First-principles data

transition-state theory on rev-vdW-DF2//r2SCAN+rVV10 gives the reaction Si2H6(g) → Si2H5* + H* (dissociative adsorption) at two neighbouring rebonded atoms at a step's foot (bare Si and bare Si) on clean stepped Si(001)-2×1 with rebonded SB steps (4.73 nm² surface cell) (remark: r2SCAN+rVV10 missed its lab check on barriers; other bonds change too; the steps were kept buckled, though a level form with spins is lower in some methods) a log10 of the rate constant of crossing the barrier in s⁻¹ (from the adsorbed state, 400 °C) of 10.8, a log10 of the rate constant of crossing the barrier in s⁻¹ (from the adsorbed state, 600 °C) of 11.1, a log10 of the rate constant of crossing the barrier in s⁻¹ (from the adsorbed state, 800 °C) of 11.3 and a log10 of the rate constant of crossing the barrier in s⁻¹ (from the adsorbed state, 1000 °C) of 11.4.